Computed values

## MgTi3N [Pm-3m]
r²SCAN results
net magnetic moment: 0.00 μB per atom

## S2O2Cl5 [#146]
r²SCAN+rVV10 results
net magnetic moment: 0.00 μB per atom